First-principles data

r2SCAN+D3(BJ)-ATM predicts that ZnAl2O4 spinel (Fd-3m) (-1% biaxial strain in the (110) plane) has a total energy per atom referenced to zero strain of 2.547 meV per atom and an average in-plane stress (σxx + σyy)/2 (tensile > 0) of -4.389 GPa.